The band of the O-C stretch of CH3 bonded to O (mixed with the skeletal bend at Si bonded to C and three O; Si-O stretch of O bonded to C and Si; the higher in wavenumber of 2 such; one mode per cell) at the reacting site after the step O-H* + SiPh(OMe)3 → O-SiPh(OMe)2* + MeOH on a-SiO2 surface at a coverage of 4.1 OH/nm² (cell covering 1.5 square nanometres) was studied in PBEsol (remark: one small patch, and a learned potential made the glass; the product may have lower forms), where its ⟨d⟩ of the stretching bonds equals 1.423 Å.
The band of the symmetric C-H stretch of CH3 bonded to Si (3 modes per cell) at the reacting site after the step SiMe3(NMe2) → SiMe3* + NMe2* on bare α-Al2O3(0001) (1.4 nm² cell) was studied in PBEsol (remark: the product may have lower forms), where its ⟨d⟩ of the stretching bonds equals 1.104 Å.
The band of the Si-H stretch of SiH bonded to Cl and two Si (one mode per cell) at the reacting site before the step Cl* + H* → HCl(g) (with one atom from each of two neighbouring top atoms that aren't dimerised (SiH-Cl and GeH-H); each site atom also has an outer H) on otherwise H-terminated Si(001)-2×1 (cell covering 2.4 square nanometres) was studied in PBEsol, where its ⟨d⟩ of the stretching bonds equals 1.511 Å.
Within r2SCAN+rVV10, the band of the free O-H stretch of hydrogen-bonded OH2 bonded to Hf (3 modes per cell) on hydroxylated monoclinic HfO2(-111), with 2.3 terminal OH, 2.3 bridging OH and 2.3 H2O per nm² (1.3 nm² cell) is found to have a ⟨d⟩ of the stretching bonds of 0.969 Å and a Cartesian harmonic force constant k coupling the two atoms along their bond of 46.6 eV/Å².
The band of the symmetric N-H stretch of weakly hydrogen-bonded NH2 bonded to Hf and Si (one mode per cell) at the reacting site before the step N-HfCl3* + NH3 → N-HfCl2(NH2)* + HCl (earlier: HfCl4 binds at N-H and loses Cl as HCl) on β-Si3N4(0001) surface terminated with 6.0 NH2 and 6.0 NH per nm² (cell covering 1.5 square nanometres) was studied in r2SCAN+rVV10, where its ⟨d⟩ of the stretching bonds equals 1.014 Å, its Cartesian harmonic force constant k coupling the two atoms along their bond equals 40.5 eV/Å² and its hydrogen-bonded H···N separation equals 2.26 Å.
Within PBEsol, the band of the S-H stretch of SH bonded to Zn (the lower in wavenumber of 2 such; one mode per cell) on zinc-blende ZnS(110), with one H2S for each top Zn, a third of them split into SH and H (1.2 nm² cell) is found to have a ⟨d⟩ of the stretching bonds of 1.370 Å.
The band of the Ge-Si stretch of SiH2 bonded to C and Ge (one mode per cell) at the reacting site after the step SiH3CH3(g) → SiH2CH3* + H* (at two bonded surface atoms (bare Ge and bare Ge)) on otherwise H-saturated Ge(110) surface (cell covering 1.4 square nanometres) was studied in rev-vdW-DF2 (remark: the product may have lower forms), where its ⟨d⟩ of the stretching bonds equals 2.412 Å.
Within rev-vdW-DF2, the band of the C-H stretch of CH2 bonded to C and N (the 3rd highest in wavenumber of 3 such; 4 modes per cell) at the reacting site after the step N-H* + Hf(NEtMe)4 → N-Hf(NEtMe)3* + HNEtMe on (NH2 + H)/AlN(10-10) at full coverage (one NH2 atop each surface Al, one H atop each surface N) (cell covering 0.9 square nanometres) (remark: the product may have lower forms) is found to have a ⟨d⟩ of the stretching bonds of 1.116 Å.